According to SevenNet-l3i5+D3(BJ) (machine-learned potential), ordered Cs₀.₅Na₀.₅O₄I [R3̄m, #166] has a modulus of rigidity (Hill average) of 6.79 GPa, a Young's modulus (Voigt–Reuss–Hill average) of 17.72 GPa, a c11 of 28.48 GPa, a c12 of 8.52 GPa, a c13 of 5.03 GPa and a c33 of 42.90 GPa. At the SevenNet-0+D3(BJ) (machine-learned potential) level, TiSiN₂O [Cc, #9] shows a modulus of rigidity (Hill average) of 38.87 GPa, a Young's modulus (Voigt–Reuss–Hill average) of 101.4 GPa, a Poisson's ratio from the Hill-averaged bulk and shear moduli of 0.304, a polycrystalline longitudinal sound velocity of 7.001 km s⁻¹, a speed of sound (shear waves, polycrystal) of 3.717 km s⁻¹ and an elastic Debye temperature θD of 511.1 K. At the optB88-vdW level, CuPt-ordered In2AsSb [R3m] shows a modulus of rigidity (Hill average) of 19.75 GPa, a Young's modulus (Voigt–Reuss–Hill average) of 51.01 GPa, a c11 of 70.23 GPa, a c12 of 28.11 GPa, a c13 of 22.99 GPa and a c33 of 78.20 GPa. At the LDA level, cubic perovskite PbTiO₃ shows a modulus of rigidity (Hill average) of 105.1 GPa, a Young's modulus (Voigt–Reuss–Hill average) of 269.3 GPa, a c11 of 347.4 GPa, a c12 of 133.8 GPa and a c44 of 104.0 GPa. Measurements on it find a C11 of 234 GPa (cubic paraelectric, 783 K) and a C44 of 62 GPa (cubic paraelectric, 783 K). Measurements on PbTiO3 (P4mm) find a Young's modulus of 81 GPa (298 K). According to PET-OMat-S+D3(BJ) (machine-learned potential), As2SeTe2 [R3m] has a modulus of rigidity (Hill average) of 17.39 GPa, a Young's modulus (Voigt–Reuss–Hill average) of 45.68 GPa, a relative energy E_rel (reference: C2/m structure) of -46.07 meV per atom and a Poisson's ratio from the Hill-averaged bulk and shear moduli of 0.314. According to PET-OMat-S (machine-learned potential), cadmium nickel oxide (CdNiO₂) [R3̄m, #166] has a modulus of rigidity (Hill average) of 64.47 GPa, a Young's modulus (Voigt–Reuss–Hill average) of 170.1 GPa, a c11 of 248.4 GPa, a c12 of 114.5 GPa, a c13 of 106.9 GPa and a c33 of 255.7 GPa. According to PET-MAD-S 1.6 (machine-learned potential), ZrN [P63/mmc] has a modulus of rigidity (Hill average) of 166.0 GPa, a Young's modulus (Voigt–Reuss–Hill average) of 405.3 GPa, a c11 of 475.6 GPa, a c12 of 112.0 GPa, a c13 of 120.0 GPa and a c33 of 524.0 GPa. Measurements on ZrN (cubic rocksalt, Fm-3m) find a shear modulus of 157 GPa. Measurements on ZrN (fcc, Fm-3m) find a Young's modulus of 510 GPa. According to PBEsol, cubic GdNiSb has a modulus of rigidity (Hill average) of 57.66 GPa, a Young's modulus (Voigt–Reuss–Hill average) of 144.5 GPa, a c11 of 203.5 GPa, a c12 of 44.35 GPa, a c44 of 46.38 GPa and a largest local magnetic moment (spin contribution) of 6.807 μ_B. According to PET-OMat-S (machine-learned potential), the Au-Cu-Sn compound AuCuSn₂ [P3̄m1, #164] has a modulus of rigidity (Hill average) of 22.98 GPa, a Young's modulus (Voigt–Reuss–Hill average) of 62.12 GPa, a c11 of 92.99 GPa, a c12 of 60.28 GPa, a c13 of 50.40 GPa and a c33 of 122.8 GPa. At the GFN1-xTB (tight binding) level, Bi3Te2Se [P3m1] shows a modulus of rigidity (Hill average) of 18.98 GPa, a Young's modulus (Voigt–Reuss–Hill average) of 51.74 GPa, a c11 of 90.38 GPa, a c12 of 44.23 GPa, a c13 of 55.26 GPa and a c33 of 77.30 GPa. According to PET-MAD-S 1.6 (machine-learned potential), MoPb2 [P6222] has a modulus of rigidity (Hill average) of 48.07 GPa, a Young's modulus (Voigt–Reuss–Hill average) of 123.4 GPa, a c11 of 145.5 GPa, a c12 of 51.63 GPa, a c13 of 70.99 GPa and a c33 of 192.8 GPa. According to SevenNet-0 (machine-learned potential), PbSO4 [Pmn21] has a modulus of rigidity (Hill average) of 16.86 GPa, a Young's modulus (Voigt–Reuss–Hill average) of 44.07 GPa, a Poisson's ratio from the Hill-averaged bulk and shear moduli of 0.307, a polycrystalline longitudinal sound velocity of 3.363 km s⁻¹, a speed of sound (shear waves, polycrystal) of 1.776 km s⁻¹ and an elastic Debye temperature θD of 236.1 K. According to PW91, B1 ScN has a modulus of rigidity (Hill average) of 156.8 GPa, a Young's modulus (Voigt–Reuss–Hill average) of 373.7 GPa, a c11 of 393.1 GPa, a c12 of 106.2 GPa, a c44 of 166.5 GPa and a Poisson's ratio from the Hill-averaged bulk and shear moduli of 0.191. According to SevenNet-0 (machine-learned potential), ScCu2AlO4 [P312] has a modulus of rigidity (Hill average) of 52.96 GPa, a Young's modulus (Voigt–Reuss–Hill average) of 140.8 GPa, a c11 of 197.9 GPa, a c12 of 66.67 GPa, a c13 of 90.91 GPa and a c33 of 432.4 GPa. According to PET-OMat-S (machine-learned potential), tantalum ruthenium nitride (TaRuN₂) [P3̄m1, #164] has a modulus of rigidity (Hill average) of 98.66 GPa, a Young's modulus (Voigt–Reuss–Hill average) of 264.8 GPa, a c11 of 350.0 GPa, a c12 of 200.6 GPa, a c13 of 238.8 GPa and a c33 of 524.4 GPa. At the SevenNet-0 (machine-learned potential) level, GeSi4C4Sn [R3m] shows a modulus of rigidity (Hill average) of 64.83 GPa, a Young's modulus (Voigt–Reuss–Hill average) of 169.6 GPa, a c11 of 248.0 GPa, a c12 of 97.90 GPa, a c13 of 94.69 GPa and a c33 of 255.0 GPa.